Calculated properties

reaction Al(C<sub>2</sub>H<sub>5</sub>)<sub>2</sub>* + IrF<sub>6</sub>* → Al(C<sub>2</sub>H<sub>5</sub>)<sub>2</sub>F* + IrF<sub>5</sub>* on the Al/Ir-terminated IrAl(110) surface by harmonic transition-state theory on r²SCAN+rVV10//rev-vdW-DF2 (remark: the same calculation in rev-vdW-DF2 missed its lab check on barriers; the surface itself rearranges) => common logarithm of the rate constant of the forward reaction in s⁻¹ per site, at 200 °C and unit coverages 11.3, common logarithm of the rate constant of the forward reaction in s⁻¹ per site, at 300 °C and unit coverages 11.9, common logarithm of the rate constant of the forward reaction in s⁻¹ per site, at 400 °C and unit coverages 12.2
amorphous InGaZnO4, In atom (with a share of the trapped electrons; neighbours O at 2.11, 2.18, 2.49 and 2.52 Å; nearest metal Ga at 2.72 Å; 3.25 Å from the defect) at interstitial H (charge -1; as a hydroxyl; nearest metals Ga at 2.6 Å, Zn at 2.6 Å, Zn at 2.7 Å, In at 3.0 Å and Ga at 3.2 Å) by LAK ΔSCF on r²SCAN geometries (remark: not checked against measurements; a learned potential made the glass; it may ionize in a larger cell; metals trap two of the electrons, and in HSE06 such forms are almost never as stable as charge +1; includes a lasting rearrangement of the glass; without the cell's charged background, about 0.2 eV higher per unit of positive charge) => In 3d binding energy relative to the average for indium in the defect-free film -0.75 eV
pristine molybdenum (110) substrate, O atom (in OH; bonded to H, and to 3 Mo of the surface) of reacted H2O (split into OH (on Mo) and H (on Mo)), adsorbed at a surface density of 0.89 × 10¹⁴ per cm² by RPBE ΔSCF on r²SCAN+rVV10 geometries (remark: other products may be lower) => Fermi-referenced O 1s XPS binding energy calibrated to a single measured peak 532.35 eV
BN adsorbed on the Si-terminated NbSi<sub>2</sub>(10-12) surface by rev-vdW-DF2 => d(B_ads–Si_surf), shortest 2.12 Å, d(B_ads–Nb_surf), shortest 2.40 Å, d(N_ads–Si_surf), shortest 1.74 Å, d(N_ads–Nb_surf), shortest 2.29 Å, r(B–N) within the adsorbate 1.41 Å
short-circuited Mo(110)/Pca2_1-Hf<sub>0.5</sub>Zr<sub>0.5</sub>O<sub>2</sub>(001)/Mo(110) heterostructure, 8 cation planes thick, ordered alloy, at -2% biaxial strain, bcc Mo strained to fit the film, abrupt single-domain model, polarization counted from cubic fluorite, planes counted from the interface that the polarization points away from by r²SCAN+rVV10 (remark: not checked against measurements) => avg. cation Bader charge, cation plane no. 1 2.47 e, avg. cation Bader charge, cation plane no. 2 2.66 e, avg. cation Bader charge, cation plane no. 3 2.66 e, avg. cation Bader charge, cation plane no. 4 2.66 e, avg. cation Bader charge, cation plane no. 5 2.66 e, avg. cation Bader charge, cation plane no. 6 2.67 e
dried amorphous SiO2, with strained, exposed Si and 1.4 free OH per nm², O atom (bonded to 2 H, and to Si of the surface; donating an H bond to O) of intact adsorbed H2O, coverage 0.69 per nm² by PBEsol ΔSCF on r²SCAN+rVV10 geometries (remark: its lab check passed, but had no case like this; one small patch, and a learned potential made the glass; the surface is metastable, as it has a lower form; at best metastable, as a reacted form is lower) => O 1s XPS peak position on a binding-energy scale zeroed at the adsorbate-free surface's vacuum level and calibrated with one measured line 541.53 eV, O 1s binding energy shift relative to the substrate peak 3.36 eV
aqueous cleavage of the Si-H bond of Si(SiH3)(NH2)(OH)-H (a cluster model of silicon with nitrogen) by HF, 3 additional explicit water molecules, 1 M etchant, associative pathway, not the lowest path found by ωB97M-V/C-PCM//B3LYP-D4 (remark: this method missed its lab check) => Gibbs free energy barrier at 25 °C (largest rise from the reactants or any preceding minimum) 106.7 kJ/mol
an adlayer of NH2 on Si-terminated TiSi(210) (axes b < c < a), 0.97 nm² cell by rev-vdW-DF2 (remark: the surface itself rearranges; at best metastable in rev-vdW-DF2) => Φ(θ = 14.4 nm⁻²) 2.01 eV, mean Bader charge per adsorbate at 14.4 per nm² -0.79 e
single-layer GaS stacked on polar single-layer Ga<sub>2</sub>S<sub>3</sub> with the α-In<sub>2</sub>Se<sub>3</sub> structure, cells: 1×1 on 1×1, strained to fit: polar layer, polar-layer dipole: away from GaS, contact side: sixfold (CN = 6) by HSE06 on r²SCAN+rVV10 geometries (remark: not checked against measurements) => valence band edge vs. the vacuum level above the top surface (at 0.25 of the way along Γ→K) -6.719 eV, layer-projected weight of the valence band maximum (VBM) on layer 1 from the bottom 8 %, layer-projected weight of the valence band maximum (VBM) on layer 2 from the bottom 92 %, conduction band minimum at M relative to the top vacuum level -4.734 eV, layer-projected weight of the conduction band minimum (CBM) on layer 1 from the bottom 98 %, layer-projected weight of the conduction band minimum (CBM) on layer 2 from the bottom 2 %
Si, As–vacancy pair (E center) (v<sub>Si</sub>–As<sub>Si</sub>), charge 0, spin 1/2, about Cs symmetry, nucleus: Si with 4 Si at 2.34 to 2.38 Å, 5.91 Å from the atom with the most spin, mean of 2 alike by DD-PBE0 on HSE06 geometries => Voronoi spin population of the atom 0.023 electrons
CHC adsorbed on the Ru(0001) surface by r²SCAN+rVV10//rev-vdW-DF2 (remark: the same calculation in rev-vdW-DF2 missed its lab check) => formation energy referenced to gas-phase CH<sub>4</sub> and H<sub>2</sub> 1.99 eV
the reaction CH2C(O)O* → CH2* + CO2* on Co(0001) by r²SCAN+rVV10//rev-vdW-DF2 (remark: not checked against measurements) => reaction energy for separately adsorbed reactants and products 0.78 eV
amorphous indium gallium zinc oxide with an atomic ratio of In:Ga:Zn = 2:2:1, Ga atom (bonded to 4 O at 1.83 to 1.89 Å), pristine, quenched model 6 by r2SCAN meta-GGA (remark: such values missed their lab check; a learned potential made the glass) => gallium-71 quadrupolar coupling C_Q -11.6 MHz, EFG asymmetry parameter η 0.52
Hf<sub>2</sub>Zn (No. 139), r2SCAN-optimized geometry by r²SCAN+SOC + Boltzmann transport with a constant mean free path (remark: the same calculation in r2SCAN missed its lab check) => Hall carrier concentration n<sub>H</sub> at 295 K (from the magnitude of the mean R<sub>H</sub>) 2.03 ×10²² cm⁻³, ratio of Hall mobility to mean free path (in nm) at 295 K 2.37 cm²/Vs
amorphous HfO<sub>2</sub> with 6.7×10¹⁴ OH/cm², reaction O-H* + Hf(OtBu)4 → O-Hf(OtBu)3* + tBuOH (Hf(OtBu)4 = tetrakis(tert-butoxo)hafnium) at a full inhibitor layer of aniline (bound by aniline + OH* → C6H6N* + H2O; 4.2 per nm²), less one molecule per cell,, 1.19 nm² slab cell, gas phase at 10 Pa by transition-state theory on ωB97M-V//r²SCAN+rVV10 (remark: not checked against measurements; a surface atom is drawn up, over an unknown barrier; an unconfirmed saddle; one patch of a glass that a learned potential made; with estimated vibrations) => log10(k<sub>rev</sub>/s⁻¹) at 250 °C 11.6, log10 of the reactive uptake coefficient at 250 °C -12.3
an isolated pair of neutral He and Mo atoms, lowest electronic state found, relative to the separate atoms by scalar-relativistic CCSD(T) (remark: not checked against measurements) => interaction energy at a separation of 0.07 Å 9956.3 eV, interaction energy at a separation of 0.1 Å 5812.9 eV, interaction energy at a separation of 0.125 Å 4023.2 eV, interaction energy at a separation of 0.15 Å 2914.8 eV, interaction energy at a separation of 0.2 Å 1698.8 eV, interaction energy at a separation of 0.25 Å 1101.9 eV